DFT results

- alpha-BFO, point defect Si_Bi, 1 in every 6 substituted: GGA-PBEsol net spin magnetization integrated over the cell 0.978 μB, max. atomic spin moment ms 3.723 μB
- Hf3ZrSe8 (P-3m1), I substituting for Se (site 3 of 4), 1 in 24: PBE+D3(BJ) (remark: doubtful) net spin magnetization integrated over the cell 0.354 μB, max. atomic spin moment ms 0.064 μB
- Ge3SiO8 (C2), point defect Al_Ge (site 2 of 2), 1 in every 6 substituted: r²SCAN net spin magnetization integrated over the cell 1 μB, max. atomic spin moment ms 0.178 μB
- Zn4Cd4SbSe5Te2 (Pmm2), dopants far apart: PBE+D3(BJ) (remark: doubtful) net spin magnetization integrated over the cell 0.129 μB, max. atomic spin moment ms 0.015 μB
- lithium aluminum disulfide (P3m1), neutral point defect V_Al, 36 atoms/cell: B3LYP (remark: doubtful: differences from other cells or methods may come from unequal k-meshes, smearings or other settings) net spin magnetization integrated over the cell 3 μB, max. atomic spin moment ms 0.683 μB
- ZnMgF4 (Cmmm), neutral point defect V_F (next to 2 Mg and 1 Zn), 24-atom supercell at -2% (001) epitaxial strain, {001} in tetragonal indexing: HSE06@PBE (remark: doubtful) net spin magnetization integrated over the cell 0.992 μB
- Sn2S3Se (Imm2), point defect N_S (site 3 of 3), 1 in every 12 substituted: r²SCAN net spin magnetization integrated over the cell 0.998 μB
- Ga2SeS (P-6m2), point defect Si_Ga (next to 1 Ga and 3 S), 1 in every 16 substituted: PBE+D3(BJ) (remark: doubtful) net spin magnetization integrated over the cell 0.116 μB, max. atomic spin moment ms 0.009 μB
- Mg2PCl (R3m), point defect Te_Cl, +1.2% biaxial strain in the (0001) plane (indexed on the ordered cell), 1 in 7: GGA-PBEsol (remark: doubtful: the moment doesn't fit the electron count, so bands are partly filled on this k-mesh) net spin magnetization integrated over the cell 0.555 μB, max. atomic spin moment ms 0.073 μB
- Sn3GeO8 (Immm), point defect N_O (site 3 of 3), 1 in every 16 substituted: r²SCAN+D3(BJ) (remark: doubtful) net spin magnetization integrated over the cell 1 μB
- AlCl3, neutral Cl vacancy in a sheet, 32-atom cell: r²SCAN net spin magnetization integrated over the cell 1 μB, max. atomic spin moment ms 0.092 μB
- YNi5 (P6/mmm), Hf substituting for Y, 1 in 6: GGA-PBEsol (remark: doubtful) net spin magnetization integrated over the cell 6.334 μB
- Cs2TlFeF6 (Fm-3m), Hg substituting for Tl, 1 in 4: DFT-LDA (remark: doubtful: the moment doesn't fit the electron count, so bands are partly filled on this k-mesh) net spin magnetization integrated over the cell 18.86 μB, max. atomic spin moment ms 4.062 μB
- SnHfSSe3 (P3m1), point defect Br_Se (site 2 of 3), 8.33% Br-doped: WC (remark: doubtful) net spin magnetization integrated over the cell 0.005 μB, max. atomic spin moment ms 0.001 μB
- AlInS3 (P63/mmc), neutral point defect V_In, 30 atoms/cell: DFT-LDA (remark: doubtful: the moment doesn't fit the electron count, so bands are partly filled on this k-mesh) net spin magnetization integrated over the cell 0.634 μB, max. atomic spin moment ms 0.057 μB
- AlGa3N4 (P3m1), neutral point defect V_N (site 4 of 4), 32 atoms/cell: GGA-PBE (remark: doubtful) net spin magnetization integrated over the cell 0.180 μB, max. atomic spin moment ms 0.023 μB